First-principles data

DFT (PBEsol) run on WC-type CrC, -3% biaxial strain in the (0001) plane, other dimensions held finished: D(E) averaged from about 0.2 eV below to about 0.2 eV above EF = 0.277 states/eV per atom, average electron speed at the Fermi level = 4.237 10⁵ m/s, strain energy Es = 40.95 meV/atom, direction-averaged in-plane stress σip (positive for tension) = -28.97 GPa
TPSS run on GeSe2 [#164] finished: D(E) averaged from about 0.2 eV below to about 0.2 eV above EF = 0.272 states/eV per atom, average electron speed at the Fermi level = 3.315 10⁵ m/s